Relaxed structures from a DFT study of an O vacancy near the interface of GeO2 on Ge(111)

They can include metastable forms and reference structures, such as a clean host or a free molecule. Learned potentials proposed many of the starting structures, and made any amorphous part.

A periodic cell (Ge119H4O63, charge +2), relaxed in r2SCAN:
186
Lattice="12.0419 0 0 -2.007 10.4286 0 0.332 0.7601 27.855" pbc="T T T"
Ge 4.24 0.194 0.809
Ge 6.214 3.665 0.832
Ge 0.001 7.148 0.947
Ge 4.125 7.208 0.874
Ge 11.957 0.293 1.006
Ge 2.109 3.619 0.964
Ge 10.128 3.752 1.119
Ge 8.169 0.229 1.176
Ge 8.192 7.266 1.185
Ge 0.054 9.546 1.48
Ge 4.172 2.515 1.633
Ge 2.1 6.019 1.599
Ge 6.116 6.018 1.617
Ge 0.084 2.573 1.85
Ge 4.119 9.455 1.802
Ge 8.127 2.565 1.858
Ge 10.123 6.03 1.966
Ge 8.11 9.516 2.044
Ge 4.13 2.525 4.126
Ge 2.08 6.016 4.101
Ge 6.11 6.001 4.123
Ge 0.083 9.522 4.055
Ge 4.106 9.489 4.244
Ge 0.092 2.556 4.287
Ge 8.106 2.568 4.296
Ge 10.125 6.015 4.382
Ge 8.117 9.498 4.435
Ge 4.081 4.854 4.941
Ge 2.112 1.377 4.994
Ge 6.093 1.381 5.046
Ge 2.056 8.334 4.967
Ge 10.111 1.416 5.111
Ge 0.12 4.87 5.085
Ge 8.067 4.878 5.1
Ge 6.076 8.286 5.065
Ge 10.165 8.359 5.098
Ge 4.063 4.852 7.418
Ge 2.096 1.38 7.477
Ge 6.084 1.388 7.497
Ge 10.097 1.407 7.544
Ge 0.1 4.861 7.537
Ge 2.058 8.332 7.459
Ge 6.068 8.3 7.514
Ge 8.063 4.868 7.553
Ge 10.13 8.348 7.559
Ge 12.109 0.254 8.322
Ge 2.096 3.689 8.34
Ge 6.023 3.704 8.315
Ge 10.098 3.727 8.325
Ge 4.044 7.144 8.298
Ge 2.078 10.648 8.302
Ge 6.073 10.633 8.292
Ge 0.079 7.172 8.356
Ge 8.081 7.185 8.351
Ge 6.065 10.635 10.741
Ge 2.092 3.7 10.828
Ge 5.992 3.701 10.777
Ge 10.078 3.722 10.771
Ge 4.046 7.135 10.769
Ge 0.061 7.165 10.81
Ge 8.054 7.171 10.819
Ge 2.091 10.65 10.765
Ge 10.085 10.694 10.777
Ge 8.017 2.551 11.458
Ge 0.056 9.521 11.507
Ge 0.051 2.588 11.608
Ge 10.071 6.025 11.612
Ge 4.072 9.442 11.567
Ge 8.074 9.508 11.585
Ge 4.039 2.485 11.736
Ge 2.05 6.017 11.688
Ge 6.024 5.994 11.66
Ge 8.004 2.58 13.864
Ge 0.038 9.502 13.932
Ge 4.103 9.414 14.022
Ge 8.076 9.516 14.047
Ge 0.015 2.636 14.084
Ge 10.017 5.992 14.065
Ge 6.011 5.936 14.152
Ge 2.016 6.047 14.183
Ge 4.051 2.429 14.294
Ge 9.989 1.467 14.626
Ge 10.1 8.332 14.704
Ge 6.174 1.257 14.832
Ge 8.038 4.799 14.844
Ge 1.887 1.319 14.895
Ge 6.128 8.28 14.852
Ge 2.018 8.439 14.853
Ge 3.955 4.769 15.006
Ge -0.03 4.944 14.977
O 9.647 1.915 16.326
H 8.158 4.68 16.363
O 6.618 0.681 16.488
O 10.446 8.368 16.511
O 6.563 8.259 16.64
O 1.78 8.855 16.622
O 1.245 0.984 16.767
O 3.886 4.614 16.799
O 4.027 7.416 17.185
Ge 0.228 5.252 17.44
Ge -1.498 9.804 17.427
Ge 5.648 7.33 17.771
Ge 2.436 7.801 17.846
Ge 10.06 1.391 17.907
O 1.255 3.825 17.937
O 6.39 2.989 17.997
O 1.507 6.365 17.96
O 8.967 10.314 17.96
Ge 6.934 1.332 18.056
Ge 3.004 3.967 18.132
O 6.229 5.746 18.055
O 3.401 2.205 18.255
O 10.863 5.88 18.32
Ge 2.003 1.224 18.52
O 10.95 2.721 18.598
O 8.539 1.145 18.716
O -0.222 9.886 18.657
Ge 6.83 4.374 18.954
O 8.556 4.486 19.066
O 4.009 10.776 19.181
O 8.452 7.33 19.252
Ge 9.523 5.9 19.43
O 5.69 8.193 19.415
O 2.773 8.345 19.486
O 3.544 4.807 19.561
O 1.166 1.724 19.955
Ge 4.181 9.25 19.963
Ge 11.757 2.673 20.156
Ge 7.353 8.074 20.387
O 6.152 4.199 20.544
O 7.612 9.763 20.485
O 0.189 4.25 20.675
Ge 4.486 4.504 21.002
O 10.001 5.928 21.091
O 10.598 1.973 21.245
O 0.595 6.801 21.61
O 4.459 9.447 21.628
Ge -0.503 5.43 21.794
O 7.143 7.063 21.77
Ge 7.992 10.868 21.803
O 3.873 3.164 21.913
O 4.543 5.992 21.914
O 0.411 9.596 22.538
O 9.302 10.05 22.609
O 8.527 0.675 22.682
Ge 5.881 6.551 22.906
Ge 0.939 7.954 22.864
H 11.347 4.909 23.194
O 2.642 7.96 23.203
Ge 4.043 8.976 23.283
O 2.032 1.802 23.487
H 8.723 0.855 23.616
Ge 3.353 2.941 23.567
O 5.348 7.942 23.806
O 6.395 5.303 24.032
Ge 0.1 10.557 23.981
O 2.778 4.46 24.201
O -0.015 7.483 24.255
Ge 9.216 9.765 24.327
O 4.061 10.345 24.349
O 8.725 8.115 24.499
O 4.649 2.365 24.601
O -1.259 10.124 24.957
O 8.052 10.891 24.969
O 1.378 10.256 25.139
Ge 4.85 0.759 25.301
O 10.024 3.101 25.737
O -0.121 5.148 25.829
Ge 2.926 5.075 25.834
Ge 6.197 5.41 25.798
O 9.237 5.754 25.834
Ge 0.453 6.798 25.785
O 2.188 6.656 25.909
Ge 8.494 7.31 26.024
O 4.543 5.476 26.296
O 6.797 6.982 26.277
Ge 10.174 1.486 26.387
Ge 10.388 4.62 26.546
O 6.872 4.218 26.898
O 5.241 0.891 26.975
O 2.323 3.988 27.053
O -0.14 7.8 27.065
O 11.726 1.31 27.171
H 4.44 8.121 27.211
O 8.745 1.002 27.259
O 8.935 8.384 27.311

A periodic cell (Ge119H4O63), relaxed in r2SCAN:
186
Lattice="12.0419 0 0 -2.007 10.4286 0 0.332 0.7601 27.855" pbc="T T T"
Ge 4.249 0.201 0.784
Ge 6.219 3.664 0.81
Ge 4.136 7.209 0.861
Ge 11.97 0.292 0.992
Ge 2.119 3.613 0.969
Ge 0.012 7.148 0.955
Ge 10.136 3.748 1.118
Ge 8.185 0.229 1.168
Ge 8.201 7.264 1.179
Ge 0.069 9.548 1.478
Ge 4.186 2.513 1.636
Ge 2.114 6.017 1.593
Ge 6.126 6.017 1.605
Ge 0.093 2.568 1.847
Ge 8.132 2.567 1.85
Ge 4.129 9.46 1.787
Ge 10.132 6.029 1.965
Ge 8.125 9.516 2.039
Ge 4.153 2.527 4.128
Ge 2.103 6.019 4.093
Ge 6.128 6.009 4.11
Ge 0.103 9.527 4.053
Ge 4.124 9.497 4.233
Ge 0.111 2.557 4.279
Ge 8.122 2.579 4.288
Ge 10.142 6.02 4.377
Ge 8.138 9.507 4.429
Ge 4.107 4.859 4.937
Ge 2.131 1.382 4.996
Ge 6.118 1.386 5.05
Ge 2.078 8.337 4.965
Ge 10.128 1.427 5.109
Ge 0.14 4.872 5.073
Ge 8.081 4.891 5.098
Ge 6.097 8.295 5.061
Ge 10.183 8.364 5.098
Ge 4.101 4.859 7.409
Ge 2.12 1.385 7.476
Ge 6.121 1.4 7.5
Ge 10.124 1.428 7.54
Ge 0.129 4.862 7.518
Ge 8.085 4.89 7.548
Ge 2.087 8.337 7.456
Ge 6.097 8.316 7.514
Ge 10.152 8.356 7.559
Ge 4.118 0.23 8.29
Ge 12.127 0.261 8.325
Ge 2.133 3.701 8.326
Ge 6.06 3.717 8.327
Ge 10.117 3.755 8.319
Ge 4.078 7.149 8.294
Ge 0.105 7.168 8.338
Ge 6.112 10.648 8.304
Ge 8.102 7.202 8.377
Ge 2.127 10.665 10.742
Ge 2.143 3.713 10.803
Ge 6.038 3.711 10.789
Ge 10.104 3.769 10.761
Ge 4.087 7.138 10.762
Ge 0.09 7.161 10.782
Ge 6.122 10.654 10.756
Ge 10.11 10.707 10.777
Ge 8.079 7.199 10.857
Ge 0.093 9.511 11.446
Ge 0.079 2.627 11.546
Ge 8.071 2.57 11.48
Ge 4.115 9.456 11.526
Ge 4.089 2.497 11.733
Ge 2.087 6.028 11.674
Ge 6.051 5.999 11.702
Ge 10.099 6.066 11.656
Ge 8.113 9.529 11.664
Ge 0.09 9.487 13.836
Ge 8.087 2.597 13.891
Ge 0.103 2.671 13.981
Ge 4.158 9.427 13.963
Ge 10.07 6.073 14.123
Ge 6.02 5.922 14.212
Ge 2.063 6.052 14.164
Ge 8.141 9.548 14.155
Ge 4.079 2.408 14.267
Ge 10.102 1.532 14.662
Ge 1.922 1.28 14.788
Ge 6.226 1.27 14.778
Ge 8.093 4.829 14.848
Ge 10.202 8.419 14.843
Ge 2.076 8.457 14.774
Ge 0.019 4.955 14.946
Ge 6.146 8.287 14.865
Ge 3.934 4.713 15.063
O 9.931 2.118 16.338
O 6.722 0.657 16.402
O 1.246 1.07 16.42
H 8.197 4.688 16.364
O 1.901 8.963 16.507
O 10.639 8.601 16.562
O 6.362 8.259 16.679
O 3.66 4.441 16.796
O 3.835 7.22 17.237
Ge 0.159 5.324 17.395
Ge -1.161 10.117 17.458
Ge 5.475 7.242 17.763
Ge 2.286 7.885 17.823
Ge 10.254 1.477 17.918
O 6.443 2.934 17.905
O 6.153 5.674 17.941
Ge 7.056 1.301 17.974
O 10.576 5.72 17.99
O 1.065 6.707 18.006
O 9.218 10.466 17.983
O 1.101 3.99 18.068
Ge 2.84 3.786 18.215
O 8.668 1.087 18.562
O 3.259 2.166 18.554
O 0.047 9.905 18.654
O 10.912 2.801 18.822
Ge 6.73 4.326 18.904
O 4.136 10.779 19.13
O 8.432 4.45 19.171
O 8.34 7.27 19.161
Ge 9.451 5.863 19.3
O 5.587 8.099 19.413
O 2.705 8.416 19.449
O 3.39 4.891 19.52
Ge 2.747 0.817 19.817
Ge 4.137 9.263 19.924
O 1.045 1.452 20.267
Ge 11.794 2.546 20.326
Ge 7.285 8.016 20.317
O 5.985 4.161 20.464
O 7.51 9.708 20.452
O 0.232 4.119 20.924
Ge 4.334 4.532 20.925
O 10.093 6.015 20.895
O 10.461 1.955 21.35
O 4.359 9.449 21.602
O 0.637 6.741 21.664
O 7.106 7.01 21.723
Ge -0.547 5.423 21.777
Ge 7.918 10.803 21.772
O 3.748 3.199 21.884
O 4.473 5.977 21.916
O 0.369 9.559 22.566
O 9.241 9.963 22.564
O 6.456 10.889 22.714
Ge 5.84 6.529 22.858
Ge 0.931 7.926 22.884
H 11.078 5.08 23.185
O 2.617 7.973 23.295
Ge 4.031 8.977 23.26
O 1.979 1.79 23.527
Ge 3.291 2.941 23.536
H 8.662 0.758 23.614
O 5.335 7.931 23.768
O 6.374 5.305 24.015
Ge 0.065 10.539 23.99
O 2.731 4.451 24.218
O -0.026 7.479 24.29
Ge 9.18 9.735 24.277
O 4.038 10.333 24.356
O 4.613 2.36 24.545
O 8.69 8.086 24.492
O -1.309 10.096 24.943
O 8.044 10.874 24.958
O 1.335 10.271 25.17
Ge 4.818 0.766 25.271
O 10.02 3.092 25.738
Ge 2.913 5.056 25.841
Ge 6.181 5.404 25.774
O 9.239 5.746 25.848
Ge 0.45 6.79 25.804
O -0.113 5.135 25.862
O 2.181 6.638 25.968
Ge 8.482 7.299 26.021
O 4.533 5.46 26.297
O 6.788 6.963 26.29
Ge 10.187 1.469 26.366
Ge 10.388 4.607 26.55
O 5.225 0.932 26.945
O 6.863 4.211 26.876
O 2.335 3.96 27.066
O -0.145 7.795 27.082
O 11.738 1.317 27.16
H 4.447 8.123 27.198
O 8.764 0.989 27.253
O 8.929 8.379 27.303

A periodic cell (Ge119H4O63, charge +1, net moment 1 μB), relaxed in r2SCAN:
186
Lattice="12.0419 0 0 -2.007 10.4286 0 0.332 0.7601 27.855" pbc="T T T"
Ge 4.192 0.228 0.81
Ge 6.167 3.701 0.766
Ge 2.082 3.624 0.931
Ge -0.041 7.152 0.943
Ge 4.086 7.234 0.856
Ge 11.907 0.306 0.972
Ge 10.089 3.76 1.117
Ge 8.127 0.237 1.155
Ge 8.158 7.287 1.204
Ge 0.015 9.556 1.464
Ge 4.148 2.542 1.635
Ge 2.072 6.025 1.577
Ge 6.081 6.039 1.602
Ge 0.057 2.581 1.823
Ge 8.079 2.584 1.82
Ge 4.079 9.475 1.797
Ge 10.09 6.035 1.974
Ge 8.075 9.54 2.048
Ge 0.066 9.532 4.039
Ge 4.121 2.547 4.122
Ge 2.069 6.024 4.081
Ge 6.092 6.021 4.108
Ge 4.092 9.506 4.236
Ge 0.081 2.565 4.257
Ge 8.082 2.589 4.264
Ge 10.108 6.027 4.382
Ge 8.105 9.524 4.432
Ge 4.078 4.871 4.947
Ge 2.106 1.388 4.984
Ge 6.09 1.398 5.046
Ge 2.049 8.341 4.958
Ge 10.099 1.444 5.1
Ge 0.114 4.874 5.069
Ge 8.051 4.895 5.097
Ge 6.071 8.305 5.066
Ge 10.156 8.372 5.098
Ge 4.078 4.866 7.419
Ge 2.068 8.337 7.447
Ge 2.099 1.389 7.464
Ge 6.1 1.408 7.494
Ge 10.1 1.435 7.531
Ge 0.103 4.859 7.514
Ge 8.059 4.892 7.549
Ge 6.077 8.322 7.515
Ge 10.132 8.361 7.556
Ge 4.105 0.231 8.283
Ge 12.113 0.266 8.323
Ge 2.116 3.7 8.329
Ge 6.046 3.719 8.344
Ge 10.097 3.751 8.33
Ge 0.094 7.165 8.331
Ge 4.066 7.156 8.306
Ge 6.097 10.653 8.309
Ge 8.089 7.204 8.38
Ge 2.121 10.661 10.731
Ge 2.127 3.71 10.805
Ge 6.025 3.714 10.806
Ge 10.079 3.754 10.773
Ge 4.088 7.141 10.772
Ge 0.09 7.153 10.77
Ge 6.109 10.654 10.76
Ge 10.1 10.71 10.774
Ge 8.071 7.197 10.856
Ge 0.097 9.502 11.437
Ge 8.056 2.555 11.534
Ge 0.072 2.621 11.57
Ge 10.107 6.055 11.641
Ge 4.113 9.459 11.554
Ge 4.084 2.486 11.738
Ge 2.099 6.023 11.681
Ge 6.059 6 11.733
Ge 8.115 9.529 11.668
Ge 0.104 9.47 13.822
Ge 8.056 2.573 13.954
Ge 0.083 2.679 14.008
Ge 4.162 9.42 13.99
Ge 10.085 6.036 14.092
Ge 6.053 5.925 14.245
Ge 2.087 6.05 14.166
Ge 8.139 9.545 14.15
Ge 4.077 2.396 14.263
Ge 10.099 1.522 14.709
Ge 1.92 1.262 14.771
Ge 2.09 8.445 14.813
Ge 10.213 8.375 14.787
Ge 6.208 1.232 14.889
Ge 8.129 4.814 14.881
Ge 6.163 8.292 14.913
Ge 0.055 4.968 14.961
Ge 3.985 4.709 15.062
O 1.279 1.014 16.422
O 9.888 2.093 16.383
H 8.307 4.706 16.387
O 6.538 0.597 16.539
O -1.35 8.516 16.513
O 1.9 8.931 16.536
O 6.383 8.362 16.688
O 3.768 4.388 16.798
O 3.932 7.239 17.341
Ge 0.258 5.35 17.4
Ge -1.283 10.053 17.352
O 6.523 3.019 17.725
O 6.272 5.716 17.707
O 9.079 10.319 17.788
Ge 10.159 1.367 17.94
Ge 5.594 7.321 17.855
Ge 2.402 7.916 17.881
O 1.155 3.93 17.973
O 1.246 6.647 18.042
Ge 6.935 1.353 18.066
O 10.72 5.658 18.076
Ge 2.878 3.832 18.19
O 3.259 2.151 18.486
O 8.574 1.084 18.608
Ge 6.802 4.408 18.735
O -0.145 9.946 18.666
O 11.102 2.537 18.812
O 8.504 4.431 19.065
O 8.607 7.27 19.192
O 6.014 0.745 19.388
Ge 9.555 5.797 19.353
O 2.648 8.648 19.434
Ge 2.602 0.879 19.543
O 3.387 4.838 19.537
O 5.831 7.907 19.473
Ge 2.744 10.255 20.159
O 6.051 4.219 20.298
Ge 7.413 7.985 20.256
Ge 11.88 2.484 20.376
O 7.766 9.682 20.353
O 1.277 1.502 20.501
O 0.347 4.077 20.849
Ge 4.444 4.549 20.887
O 10.124 5.779 20.984
O 10.594 1.907 21.41
O 0.648 6.716 21.672
O 7.274 7.031 21.73
Ge 7.952 10.742 21.722
Ge -0.443 5.323 21.804
O 3.35 10.103 21.793
O 3.913 3.184 21.853
O 4.519 5.993 21.853
O 0.384 9.528 22.55
O 6.411 10.887 22.512
O 9.254 9.941 22.58
Ge 5.866 6.694 22.723
Ge 0.928 7.887 22.917
H 11.301 4.901 23.22
Ge 3.832 9.149 23.175
O 5.327 8.255 23.28
H 8.526 0.71 23.44
O 2.071 1.796 23.421
O 2.601 7.918 23.393
Ge 3.376 2.954 23.495
O 6.3 5.53 23.995
Ge 0.09 10.562 23.95
O 2.756 4.448 24.173
O -0.093 7.467 24.285
Ge 9.194 9.77 24.293
O 8.735 8.118 24.535
O 4.049 10.283 24.506
O 4.658 2.39 24.557
O -1.293 10.19 24.922
O 8.011 10.892 24.922
O 1.338 10.309 25.152
Ge 4.824 0.798 25.302
Ge 6.125 5.533 25.745
O 9.9 3.099 25.759
O -0.195 5.111 25.848
Ge 2.893 5.066 25.799
Ge 0.375 6.764 25.797
O 9.157 5.77 25.902
O 2.099 6.612 25.965
Ge 8.456 7.35 26.053
Ge 10.11 1.466 26.345
O 4.479 5.567 26.279
O 6.745 7.075 26.305
Ge 10.308 4.609 26.555
O 6.791 4.302 26.832
O 5.169 1.009 26.987
O 2.343 3.956 27.032
O -0.214 7.77 27.081
O 8.709 0.941 27.246
O 11.662 1.334 27.15
H 4.4 8.165 27.198
O 8.914 8.415 27.345

A periodic cell (Ge119H4O63), relaxed in r2SCAN:
186
Lattice="12.0419 0 0 -2.007 10.4286 0 0.332 0.7601 27.855" pbc="T T T"
Ge 4.193 0.229 0.819
Ge 6.167 3.706 0.773
Ge 2.082 3.628 0.939
Ge -0.04 7.157 0.95
Ge 4.086 7.237 0.866
Ge 11.91 0.307 0.98
Ge 10.09 3.763 1.128
Ge 8.127 0.239 1.163
Ge 8.157 7.29 1.212
Ge 0.013 9.561 1.473
Ge 4.146 2.546 1.64
Ge 2.068 6.029 1.584
Ge 6.078 6.044 1.61
Ge 0.056 2.583 1.83
Ge 8.074 2.587 1.825
Ge 4.076 9.479 1.805
Ge 10.088 6.042 1.98
Ge 8.073 9.545 2.053
Ge 4.123 2.551 4.131
Ge 2.07 6.027 4.091
Ge 6.094 6.023 4.117
Ge 0.068 9.536 4.051
Ge 4.094 9.509 4.245
Ge 0.084 2.568 4.267
Ge 8.084 2.591 4.271
Ge 10.112 6.029 4.389
Ge 8.107 9.525 4.439
Ge 4.075 4.875 4.95
Ge 2.104 1.393 4.991
Ge 2.048 8.345 4.964
Ge 6.087 1.402 5.052
Ge 10.097 1.447 5.103
Ge 0.111 4.878 5.077
Ge 8.05 4.899 5.098
Ge 6.068 8.309 5.07
Ge 10.153 8.376 5.104
Ge 4.08 4.869 7.424
Ge 2.104 1.393 7.473
Ge 6.104 1.411 7.502
Ge 10.104 1.436 7.536
Ge 0.108 4.863 7.524
Ge 2.072 8.342 7.455
Ge 6.08 8.325 7.52
Ge 8.064 4.894 7.551
Ge 10.136 8.363 7.564
Ge 4.104 0.236 8.287
Ge 8.102 0.229 8.309
Ge 12.111 0.271 8.323
Ge 2.114 3.705 8.335
Ge 6.043 3.724 8.34
Ge 10.094 3.755 8.328
Ge 0.093 7.171 8.335
Ge 4.064 7.16 8.306
Ge 8.087 7.208 8.379
Ge 2.127 10.667 10.738
Ge 2.132 3.713 10.814
Ge 6.032 3.717 10.805
Ge 10.084 3.755 10.773
Ge 4.093 7.147 10.775
Ge 0.096 7.159 10.776
Ge 6.114 10.657 10.762
Ge 10.107 10.711 10.775
Ge 8.077 7.2 10.857
Ge 0.094 9.511 11.433
Ge 8.05 2.561 11.52
Ge 4.111 9.465 11.547
Ge 0.066 2.627 11.561
Ge 10.104 6.06 11.632
Ge 4.082 2.494 11.734
Ge 2.097 6.031 11.677
Ge 6.056 6.005 11.723
Ge 8.113 9.534 11.66
Ge 0.11 9.475 13.822
Ge 8.062 2.573 13.943
Ge 0.088 2.673 14.001
Ge 4.169 9.428 13.987
Ge 10.086 6.043 14.087
Ge 8.144 9.546 14.147
Ge 6.057 5.933 14.239
Ge 2.094 6.055 14.166
Ge 4.083 2.402 14.267
Ge 10.092 1.526 14.691
Ge 1.918 1.273 14.759
Ge 10.208 8.383 14.773
Ge 2.09 8.453 14.799
Ge 6.201 1.243 14.874
Ge 8.122 4.818 14.861
Ge 0.05 4.97 14.939
Ge 6.158 8.3 14.897
Ge 3.983 4.717 15.048
O 1.284 1.022 16.419
O 9.896 2.097 16.374
H 8.305 4.706 16.368
O 6.549 0.603 16.529
O -1.354 8.52 16.507
O 1.907 8.936 16.531
O 6.387 8.366 16.68
O 3.782 4.398 16.795
O 3.936 7.234 17.345
Ge -1.276 10.058 17.339
Ge 0.262 5.349 17.378
O 6.521 3.018 17.734
O 6.284 5.721 17.711
Ge 5.601 7.326 17.843
O 9.097 10.334 17.813
Ge 10.168 1.378 17.929
Ge 2.404 7.916 17.87
O 1.159 3.934 17.973
O 1.252 6.643 18.034
Ge 6.945 1.35 18.054
O 10.732 5.66 18.081
Ge 2.884 3.838 18.175
O 3.272 2.158 18.481
O 8.584 1.093 18.604
Ge 6.807 4.41 18.735
O -0.134 9.946 18.654
O 11.093 2.558 18.812
O 8.507 4.433 19.072
O 8.621 7.273 19.201
O 6.032 0.732 19.382
Ge 9.563 5.795 19.35
O 2.647 8.645 19.428
Ge 2.61 0.881 19.524
O 3.386 4.835 19.536
O 5.837 7.905 19.468
Ge 2.749 10.254 20.144
O 6.056 4.227 20.301
Ge 7.415 7.982 20.253
Ge 11.888 2.487 20.364
O 7.763 9.68 20.358
O 1.283 1.503 20.484
O 0.36 4.072 20.861
Ge 4.444 4.552 20.882
O 10.128 5.768 20.986
O 10.608 1.905 21.405
O 0.65 6.716 21.674
O 7.273 7.03 21.73
Ge 7.959 10.744 21.72
Ge -0.438 5.32 21.805
O 3.347 10.104 21.786
O 3.92 3.188 21.855
O 4.515 5.995 21.851
O 0.38 9.528 22.548
O 6.422 10.901 22.517
O 9.255 9.941 22.586
Ge 5.863 6.695 22.72
Ge 0.926 7.888 22.919
H 11.307 4.902 23.223
Ge 3.83 9.154 23.169
O 5.326 8.26 23.272
H 8.546 0.713 23.448
O 2.074 1.797 23.414
O 2.601 7.923 23.391
Ge 3.377 2.958 23.495
Ge 0.09 10.564 23.946
O 6.295 5.532 23.994
O 2.752 4.447 24.175
O -0.096 7.472 24.286
Ge 9.193 9.775 24.299
O 8.741 8.122 24.541
O 4.048 10.287 24.5
O 4.657 2.391 24.558
O -1.292 10.2 24.922
O 8.011 10.898 24.927
O 1.339 10.309 25.145
Ge 4.824 0.798 25.306
Ge 6.121 5.538 25.747
O 9.901 3.103 25.762
O -0.202 5.116 25.846
Ge 2.887 5.069 25.802
Ge 0.368 6.768 25.801
O 9.154 5.773 25.905
O 2.094 6.615 25.955
Ge 8.454 7.353 26.06
O 4.473 5.579 26.269
O 6.741 7.084 26.295
Ge 10.108 1.472 26.355
Ge 10.304 4.613 26.566
O 6.785 4.308 26.831
O 5.167 1.005 26.988
O 2.339 3.961 27.034
O -0.216 7.776 27.082
O 8.703 0.948 27.248
O 11.661 1.337 27.154
H 4.396 8.169 27.207
O 8.908 8.421 27.347

A periodic cell (Ge119H4O63, charge +2), relaxed in HSE06:
186
Lattice="12.0419 0 0 -2.007 10.4286 0 0.332 0.7601 27.855" pbc="T T T"
Ge 4.233 0.188 0.814
Ge 6.21 3.66 0.837
Ge 4.126 7.2 0.884
Ge 11.954 0.287 1.01
Ge 2.107 3.617 0.972
Ge 0.006 7.147 0.959
Ge 10.127 3.747 1.121
Ge 8.171 0.227 1.178
Ge 8.191 7.254 1.2
Ge 0.052 9.544 1.495
Ge 4.17 2.51 1.641
Ge 2.101 6.015 1.616
Ge 6.115 6.009 1.63
Ge 4.12 9.452 1.8
Ge 0.082 2.567 1.854
Ge 8.126 2.562 1.863
Ge 10.127 6.023 1.973
Ge 8.109 9.509 2.05
Ge 4.13 2.523 4.131
Ge 2.081 6.014 4.111
Ge 6.11 5.996 4.131
Ge 0.083 9.52 4.061
Ge 4.105 9.487 4.244
Ge 0.093 2.552 4.29
Ge 8.107 2.567 4.3
Ge 10.128 6.011 4.389
Ge 8.117 9.495 4.441
Ge 4.082 4.851 4.946
Ge 2.114 1.375 4.998
Ge 6.093 1.379 5.047
Ge 2.056 8.333 4.97
Ge 10.112 1.414 5.112
Ge 0.122 4.866 5.09
Ge 8.069 4.876 5.104
Ge 6.075 8.284 5.066
Ge 10.167 8.357 5.1
Ge 4.065 4.851 7.42
Ge 2.098 1.378 7.479
Ge 6.086 1.387 7.497
Ge 10.099 1.406 7.544
Ge 0.103 4.858 7.539
Ge 2.06 8.332 7.459
Ge 6.069 8.299 7.514
Ge 8.066 4.866 7.556
Ge 10.132 8.347 7.56
Ge 12.111 0.253 8.322
Ge 2.1 3.688 8.339
Ge 6.026 3.703 8.315
Ge 10.101 3.726 8.324
Ge 4.045 7.144 8.296
Ge 8.083 7.184 8.35
Ge 2.081 10.647 8.302
Ge 6.075 10.633 8.289
Ge 0.082 7.171 8.354
Ge 6.069 10.636 10.736
Ge 2.099 3.701 10.822
Ge 5.995 3.7 10.775
Ge 10.082 3.722 10.769
Ge 4.049 7.135 10.764
Ge 0.065 7.165 10.806
Ge 8.057 7.17 10.815
Ge 2.096 10.651 10.763
Ge 10.087 10.694 10.776
Ge 8.022 2.551 11.454
Ge 0.06 9.521 11.499
Ge 0.059 2.59 11.602
Ge 10.075 6.025 11.608
Ge 4.078 9.443 11.561
Ge 8.077 9.507 11.579
Ge 4.042 2.485 11.733
Ge 2.054 6.018 11.682
Ge 6.028 5.995 11.653
Ge 8.006 2.582 13.86
Ge 0.045 9.499 13.923
Ge 4.112 9.417 14.014
Ge 8.077 9.517 14.039
Ge 0.02 2.646 14.074
Ge 6.012 5.934 14.142
Ge 10.021 5.994 14.06
Ge 2.021 6.05 14.173
Ge 4.051 2.43 14.282
Ge 9.998 1.471 14.614
Ge 10.104 8.336 14.695
Ge 6.174 1.262 14.823
Ge 8.041 4.802 14.839
Ge 2.03 8.442 14.843
Ge 1.888 1.317 14.887
Ge 6.131 8.276 14.85
Ge 3.956 4.769 15.001
Ge -0.023 4.952 14.979
O 9.698 1.926 16.313
H 8.15 4.689 16.359
O 6.603 0.713 16.484
O 10.44 8.391 16.497
O 6.539 8.247 16.636
O 1.811 8.861 16.605
O 1.266 0.978 16.761
O 3.871 4.607 16.787
O 4.019 7.389 17.207
Ge 0.231 5.275 17.439
Ge -1.494 9.813 17.42
Ge 5.638 7.332 17.781
Ge 2.437 7.816 17.844
Ge 10.073 1.403 17.897
O 1.259 3.862 17.937
Ge 6.938 1.347 18.049
O 6.417 3.005 18.002
O 1.464 6.418 17.972
O 8.987 10.336 17.96
Ge 3.004 3.967 18.128
O 6.229 5.764 18.102
O 3.392 2.211 18.242
O 10.84 5.861 18.295
Ge 2.011 1.22 18.512
O 10.947 2.719 18.616
O -0.221 9.892 18.646
O 8.547 1.148 18.677
Ge 6.834 4.38 18.972
O 8.549 4.514 19.097
O 4.033 10.797 19.185
O 8.465 7.351 19.267
Ge 9.528 5.919 19.43
O 5.685 8.211 19.412
O 2.781 8.385 19.467
O 3.546 4.786 19.562
O 1.172 1.734 19.932
Ge 4.185 9.274 19.964
Ge 11.763 2.668 20.162
Ge 7.347 8.082 20.384
O 6.138 4.173 20.544
O 7.576 9.768 20.506
O 0.184 4.235 20.699
Ge 4.48 4.486 21.003
O 10.025 5.946 21.08
O 10.624 1.955 21.252
O 0.605 6.786 21.627
O 4.438 9.47 21.628
O 7.123 7.056 21.747
Ge -0.501 5.427 21.8
Ge 7.975 10.876 21.81
O 3.862 3.156 21.913
O 4.549 5.961 21.924
O 0.392 9.579 22.533
O 9.255 10.024 22.617
O 8.527 0.737 22.69
Ge 5.884 6.539 22.899
Ge 0.942 7.95 22.864
H 11.332 4.911 23.2
O 2.641 7.977 23.189
Ge 4.045 8.977 23.278
O 2.028 1.786 23.468
H 8.728 0.881 23.626
Ge 3.342 2.922 23.559
O 5.349 7.94 23.773
O 6.408 5.313 24.036
Ge 0.089 10.548 23.965
O 2.76 4.422 24.214
O 0.002 7.486 24.261
Ge 9.202 9.757 24.332
O 4.054 10.322 24.368
O 8.728 8.11 24.524
O 4.64 2.337 24.574
O -1.272 10.129 24.934
O 8.049 10.883 24.98
O 1.371 10.252 25.109
Ge 4.839 0.746 25.296
O 10.043 3.097 25.746
Ge 2.918 5.061 25.83
O -0.137 5.169 25.837
Ge 6.194 5.404 25.797
Ge 0.459 6.805 25.789
O 9.215 5.74 25.861
O 2.186 6.638 25.894
Ge 8.483 7.297 26.036
O 4.537 5.459 26.263
O 6.789 6.971 26.279
Ge 10.177 1.483 26.389
Ge 10.386 4.619 26.547
O 6.85 4.22 26.907
O 5.191 0.891 26.972
O 2.321 4 27.065
O -0.105 7.805 27.076
O 11.718 1.29 27.181
H 4.441 8.102 27.219
O 8.753 1.019 27.268
O 8.932 8.349 27.329
